HSE06 predicts that Ni2MoS2Se4 (P3m1) has a DOS within ~0.2 eV of E_F of 0.354 states/eV per atom.

HSE06 gives Zr2N2Te (P-3m1) (+1.5% strain applied along the [11-20] axis) a DOS within ~0.2 eV of E_F of 0.068 states/eV per atom.